DFT results

NiPt7Cu (Imm2, orthorhombic) by r²SCAN → crystallographic density Dx 18.95 g/cm^3, mean nearest-neighbor separation 2.687 Å, cell length a 3.846 Å, unit cell dimension b 8.251 Å, unit-cell edge length c 8.218 Å, average distance from Ni to its 12 nearest neighbors 2.720 Å
V3MnRe2Co3Pt3 (P-1, triclinic) by r²SCAN (remark: doubtful) → crystallographic density Dx 13.88 g/cm^3, mean nearest-neighbor separation 2.621 Å, cell length a 5.293 Å, unit cell dimension b 5.310 Å, unit-cell edge length c 6.535 Å, average distance from Mn to its 12 nearest neighbors 2.676 Å
Ti3VIn2 (Amm2) by r²SCAN (remark: doubtful) → crystallographic density Dx 6.481 g/cm^3, mean nearest-neighbor separation 2.782 Å, cell length a 4.667 Å, unit cell dimension b 4.770 Å, unit-cell edge length c 9.764 Å, average distance from V to its 4 nearest neighbors 2.732 Å
Ca4AgAu3Pb8 (I-42m) by r²SCAN → crystallographic density Dx 9.862 g/cm^3, mean nearest-neighbor separation 3.108 Å, cell length a 6.688 Å, unit-cell edge length c 18.95 Å, average distance from Ag to its 12 nearest neighbors 3.172 Å, average distance from Au to its 12 nearest neighbors 3.161 Å
La2GaAl4Si (Amm2, orthorhombic) by r²SCAN → crystallographic density Dx 4.648 g/cm^3, mean nearest-neighbor separation 2.808 Å, average distance from Al to its 6 nearest neighbors 2.722 Å, average distance from Si to its 6 nearest neighbors 2.703 Å
HfTiAu2 (C2/m, monoclinic) by r²SCAN → crystallographic density Dx 14.19 g/cm^3, mean nearest-neighbor separation 2.849 Å, cell length a 9.363 Å, unit cell dimension b 6.264 Å, unit-cell edge length c 6.793 Å, β (conventional cell) 133.2 deg
Ir4CuPd3 (C222, orthorhombic) by r²SCAN → crystallographic density Dx 16.99 g/cm^3, mean nearest-neighbor separation 2.694 Å, cell length a 5.428 Å, unit cell dimension b 7.611 Å, unit-cell edge length c 5.449 Å, average distance from Cu to its 12 nearest neighbors 2.704 Å
K2Rb3AuO2Te (Pmm2, orthorhombic) by HSE → crystallographic density Dx 3.903 g/cm^3, mean nearest-neighbor separation 2.620 Å, cell length a 5.577 Å, unit cell dimension b 5.687 Å, unit-cell edge length c 9.271 Å, average distance from K to its 2 nearest neighbors 2.718 Å
CuGaTeS (Cc, monoclinic) by r²SCAN → crystallographic density Dx 5.377 g/cm^3, mean nearest-neighbor separation 2.373 Å, cell length a 8.023 Å, unit cell dimension b 8.026 Å, unit-cell edge length c 6.854 Å, β (conventional cell) 124.9 deg
Pb3Sn3TeSe5 (Cm, monoclinic) by GGA-PBEsol → crystallographic density Dx 7.388 g/cm^3, mean nearest-neighbor separation 2.993 Å, cell length a 42.81 Å, unit cell dimension b 4.301 Å, unit-cell edge length c 7.437 Å, β (conventional cell) 99.95 deg
In2AlGa2As4Bi (C2221, orthorhombic) by r²SCAN → crystallographic density Dx 5.610 g/cm^3, mean nearest-neighbor separation 2.544 Å, cell length a 5.976 Å, unit cell dimension b 30.02 Å, unit-cell edge length c 5.972 Å, average distance from Al to its 4 nearest neighbors 2.593 Å
Bi2Sb2AsP3 (Cm, monoclinic) by r²SCAN → crystallographic density Dx 6.651 g/cm^3, mean nearest-neighbor separation 2.654 Å, cell length a 8.649 Å, unit cell dimension b 8.089 Å, unit-cell edge length c 7.015 Å, β (conventional cell) 122.5 deg
Zn5In2Te4Se4 (C2, monoclinic) by HSE → crystallographic density Dx 5.415 g/cm^3, mean nearest-neighbor separation 2.536 Å, cell length a 11.96 Å, unit cell dimension b 11.83 Å, unit-cell edge length c 8.376 Å, β (conventional cell) 134.3 deg
Ag4In2SbAsSe8 (Cm, monoclinic) by HSE → crystallographic density Dx 5.468 g/cm^3, mean nearest-neighbor separation 2.565 Å, cell length a 13.17 Å, unit cell dimension b 8.262 Å, unit-cell edge length c 8.313 Å, β (conventional cell) 90.65 deg
SrPb2Te2Se (Immm, orthorhombic) by GGA-PBEsol → crystallographic density Dx 7.099 g/cm^3, mean nearest-neighbor separation 3.144 Å, cell length a 4.518 Å, unit cell dimension b 6.378 Å, unit-cell edge length c 13.58 Å, average distance from Te to its 6 nearest neighbors 3.233 Å
Be2Zn2TeSe3 (Pm) by GGA-PBEsol → crystallographic density Dx 5.113 g/cm^3, mean nearest-neighbor separation 2.321 Å, cell length a 6.406 Å, unit cell dimension b 3.859 Å, unit-cell edge length c 6.744 Å, β (conventional cell) 90.42 deg